Simulation summary

Calculations on lanthanum yttrium gallium oxide (LaYGa₂O₆) (Fm-3m) with PBEsol yield a hole effective mass (harmonic mean over directions) of 0.794 m₀.
With revPBE, we obtain for mercury tin nitride (HgSnN₂) (R3m) (ε = +2.4% along [11-20], all other strain components zero) an electronic DOS in a window of about ±0.2 eV centered on the Fermi energy of 0.247 states/eV per atom, a mean Fermi velocity ⟨v_F⟩ of 1.898 10⁵ m/s, a total energy per atom referenced to zero strain of 3.989 meV/atom and a uniaxial stress (tension positive) of 3.025 GPa.
Calculations on zinc tin nitride (R-3m) with PBE yield a crystal density of 7.587 g/cm³, an average nearest-neighbor distance of 2.249 Å, a unit cell dimension a of 3.205 Å, a c-axis lattice parameter of 15.65 Å and a Sn-site bond length averaged over the 6 nearest neighbours of 2.233 Å.
When unstrained C (diamond, Fd-3m) is measured, the hole mass is 1.1 m_e (300 K). With PBE, we obtain for lonsdaleite (C) (P63/mmc) (+1% biaxial strain in the (0001) plane) a hole effective mass (harmonic mean over directions) of 0.458 m₀, a total energy per atom referenced to zero strain of 4.083 meV/atom and an average of the two in-plane principal stresses (tension taken as positive) of 12.26 GPa.
Calculations on AgNiCu₂ intermetallic (P4mm) with EAM (force field) yield a bulk modulus B_0 of 113 GPa.
Calculations on ordered Hf₀.₈Ti₀.₂N (I4/mmm) with vdW-DF yield a mean atomic volume of 11.7 Å³/atom.
Calculations on CaNi₅ intermetallic (P6/mmm) with PBE yield an electronic DOS in a window of about ±0.2 eV centered on the Fermi energy of 1.197 states/eV per atom, a spin polarization ratio near the Fermi energy of -54.53 % and a largest local magnetic moment (spin contribution) of 0.498 Bohr magnetons.
With PBE, we obtain for yttrium indium nitride (YIn₂N₃) (P-3m1) (remark: without LO-TO splitting) a highest phonon wavenumber at q = 0 (without LO–TO splitting) of 546 cm⁻¹.